Calculated properties

formula; system; functional; remark; titanium 2p3/2 core-electron binding energy shift (ΔCEBE) from the same level in the substrate [eV]
bare TiN(100) surface; "surface Ti atom (bonded to 5 N, and to C of the adsorbate; 0.1 Å above the adsorbate-free surface's top heavy atom) beside intact adsorbed CH3, surface concentration Γ = 0.86 nm⁻²"; PBEsol ΔSCF on r2SCAN+rVV10 geometries; its lab check passed, but had no case like this; 0.27